Simulation summary

1. rhombohedral Cd6S5Te in R3, -0.5% [1-100] uniaxial strain: r2SCANh computed smallest direct gap 1.921 eV
2. tetragonal Sr2Ca2Bi2Se in I4/mmm, P = 1 GPa: PBEsol0 computed smallest direct gap 1.421 eV
3. rhombohedral Lu2Se3 (lutetium sesquiselenide) in R-3: HSE06 computed smallest direct gap 3.126 eV
4. rhombohedral Ga4In3N7 in R3m: SOGGA11 computed smallest direct gap 1.500 eV
5. cubic Be3HgTe4 in P-43m: r2SCAN computed smallest direct gap 1.298 eV
6. Na2TaNbO6 in R3: RS-DDH computed smallest direct gap 4.718 eV
7. Pb2SeBr2 in R-3m, -3.6% uniaxial strain along [1-100]: HSE06 computed smallest direct gap 2.018 eV
8. Cs2Rb2AuBr2Cl in P2/m: PBEsol computed smallest direct gap 3.471 eV
9. orthorhombic SO2 (sulfur(IV) oxide) in Aea2, P = 1 GPa: rev-vdW-DF2 computed smallest direct gap 3.110 eV
10. tetragonal ZnTiO3 (zinc metatitanate) in I4/mcm: vdW-DF-C09 computed smallest direct gap 1.620 eV [measured: ZnTiO3 (R-3): band gap 3.1 eV]
11. SnS2 in P21/c, -2% biaxial strain in the (100) plane: SCAN computed smallest direct gap 2.350 eV [measured: unstrained SnS2 (CdI2 type (C6), P-3m1): smallest direct gap 2.88 eV (direct transition, optical absorption)]
12. trigonal Cd8S5Se2Te in P3m1: HSE06 computed smallest direct gap 0.608 eV
13. In4AlP4Sb in Imm2: HSE06 computed smallest direct gap 1.025 eV, median energy of the optical transitions 4.631 eV
14. cubic NaSrGeNbO6 in F-43m, using the NaSrSnNbO6 cell parameters: DD-PBE0 computed smallest direct gap 4.242 eV
15. monoclinic C6H8N2O2S in P21/c: HSE06+D3(BJ) computed smallest direct gap 4.095 eV
16. cubic TiRuRhAl in F-43m: HSE06 computed smallest direct gap 0.574 eV
17. tetragonal MgCd2Hg2Se5 in I-4m2, (001)-plane biaxial strain: -0.8%: revM11 (remark: doubtful: the k-mesh, or the interpolation on it, may be too coarse) computed smallest direct gap 6.298 eV
18. Ba2Bi2O7 in C2/m, -2.4% biaxial strain in the (010) plane: evGW0@r2SCAN computed smallest direct gap 3.452 eV
19. Cs3RhCl6 in R-3: DD-RSH-CAM computed smallest direct gap 6.233 eV
20. orthorhombic Hf4Fe4Co2Rh2AlIn3 in Fmm2: HSE12s (remark: doubtful) computed smallest direct gap 0.987 eV
21. trigonal ZnHgSSe in P3m1: HSEsol computed smallest direct gap 1.160 eV
22. orthorhombic ordered Si0.5Ge0.375Sn0.125 in Amm2: HSE06 computed smallest direct gap 0.768 eV
23. monoclinic ordered Mg0.6Zn0.4Te in Cm: PBEsol computed smallest direct gap 1.765 eV
24. monoclinic ordered Sr0.25Ca0.75O3 in C2: optB88-vdW computed smallest direct gap 2.351 eV
25. trigonal Cs2La2SSe3 in P3m1: PBEsol+D3(BJ) computed smallest direct gap 2.255 eV
26. rhombohedral CaAsO3 in R-3: Hartree-Fock computed smallest direct gap 10.19 eV
27. rhombohedral Cs2Rb2HgSb2 in R-3m, (0001)-plane biaxial strain: -2%: GLLB-SC computed smallest direct gap 2.571 eV
28. monoclinic C10H8As3O6V in C2: LDA computed smallest direct gap 1.729 eV
29. Ba3SeO6 in R-3: WC computed smallest direct gap 2.064 eV
30. tetragonal Na2UO4 (sodium monouranate) in I4/mmm: sX-LDA computed smallest direct gap 3.933 eV
31. monoclinic Rb2CaSn2Se4 in C2/m: HSE06 computed smallest direct gap 1.262 eV
32. Sr2Cu2ZnO2S2 in I4/mmm: HSE06 computed smallest direct gap 2.373 eV